DFT results

| crystal | space group | case | method | result |
|---|---|---|---|---|
| orthorhombic Gd$_2$HfMgO$_8$Rb$_4$ | No. 63 | - | r²SCAN+rVV10 | energy of formation -2.80 eV/atom |
| monoclinic magnesium zinc beryllium sulfide MgZn$_2$Be$_3$S$_6$ | No. 7 | (2 1 0) slab | r2SCAN | surface energy 0.54 J/m2 |